| Formula | System | Theory | Remark | Standard ΔG at 25 °C [kJ/mol] |
|---|---|---|---|---|
| aqueous conversion of [Sb(C4H3O6)(OH)]⁻ (distorted trigonal pyramidal, singlet, ligand bound by 1 alcohol O and 1 carboxyl O, protonated at alcohol O) to [Sb(C4H2O6)(H2O)]⁻ (seesaw, singlet, ligand bound by 2 alcohol O and 1 carboxyl O) | balanced by liquid water; ligand, in any protonation state: L-tartrate | ωB97M-V/SMD//B3LYP-D4 with no outer waters | not checked against measurements | 7.5 |